We ran PET-OMat-S (machine-learned potential) on monoclinic Ag5CuSn2 (Pm) and found that its minimum optical phonon frequency ω_min at the Γ point (imaginary modes negative) is 33.60 cm⁻¹.